trigonal Sc2GaN3 (P-3m1, trigonal), -1% biaxial strain in the (0001) plane by PBEsol -> lowest optical phonon frequency at Γ (imaginary shown as negative) 123.8 1/cm, average electronic part of the relative permittivity 9.726, long-wavelength index of refraction (isotropic average) 3.119
rhombohedral Cd2WGeO6 (R3, rhombohedral) by PET-OMat-S (machine-learned potential) -> lowest optical phonon frequency at Γ (imaginary shown as negative) 70.33 1/cm
monoclinic palladium diarsenide (C2/c, monoclinic) by LDA -> lowest optical phonon frequency at Γ (imaginary shown as negative) 67.37 1/cm
cubic VCoSi (F-43m, cubic), +2% biaxial strain in the (001) plane by r²SCAN -> lowest optical phonon frequency at Γ (imaginary shown as negative) 283.4 1/cm
BiSbSTe2 (R3m) by PBE+D3(BJ) -> lowest optical phonon frequency at Γ (imaginary shown as negative) 47.17 1/cm
Ba2ZrRuO6 (P4/mmm) by SevenNet-0 (machine-learned potential) (remark: not the ground state) -> lowest optical phonon frequency at Γ (imaginary shown as negative) 74.59 1/cm
trigonal magnesium tin nitride (P3m1, trigonal), at 20 GPa by PBEsol -> lowest optical phonon frequency at Γ (imaginary shown as negative) 110.0 1/cm
tetragonal YAg2P2 (I4/mmm, tetragonal) by SevenNet-l3i5 (machine-learned potential) -> lowest optical phonon frequency at Γ (imaginary shown as negative) -44.25 1/cm